DFT results

| formula | system | method | remark | result |
|---|---|---|---|---|
| W_Mo+V_S defect complex in free-standing 2H-MoS2 single layer | - | r²SCAN+rVV10 | a lower bound, as the guest's own compounds aren't counted; not checked against measurements | E^f(q = 0) at the Mo-rich limit, W chemical potential set by bulk bcc W 1.80 eV; E^f(q = 0) at the S-rich limit, W chemical potential set by bulk bcc W 0.42 eV |
| Ta_6/c-TaN(100) (clean surface, distorted cubic substrate) | most stable flat-lying geometry | DFT-PBEsol | a soft, vacancy-free slab, unlike the real crystal | shortest Ta-Ta bond length in the cluster 2.65 Å; minimum distance to surface N atoms 2.03 Å; total Bader charge of the cluster 1.72 e; μ_spin(cluster), Hirshfeld 0.0 μ_B; adhesion energy relative to the free cluster frozen in its supported geometry (positive = bound) 23.94 eV |
| hydroxyl-terminated α-Al2O3(0001) at a bridging OH coverage of 15.3 nm⁻² | O atom (bonded to C and Hf; accepting an H bond from O; one of 4 alike) of intact adsorbed Hf(OEt)4, surface concentration Γ = 0.73 nm⁻² | r²SCAN ΔSCF on r²SCAN+rVV10 geometries | not checked against measurements | core-level O 1s binding-energy shift (relative to O bonded to C and Hf in gaseous Hf(OEt)4) -0.77 eV; initial-state part of the O 1s shift (relative to O bonded to C and Hf in gaseous Hf(OEt)4) 0.11 eV; final-state (screening) part of the O 1s shift (relative to O bonded to C and Hf in gaseous Hf(OEt)4) -0.88 eV |
| clean ruthenium (0001) surface | isopropoxodimethylaluminium adsorbed on a full inhibitor layer of butanethiol (bound by BuSH → C4H9S* + ½ H2; 5.7 per nm²), 1.57 nm² of surface per supercell | r²SCAN+rVV10 | - | shortest distance from the molecule's Al to an inhibitor's H 2.51 Å; vertical position of the precursor's Al atom relative to the topmost non-hydrogen atom of the unperturbed layer, positive above 2.5 Å; total Bader charge of the adsorbed molecule 0.01 e |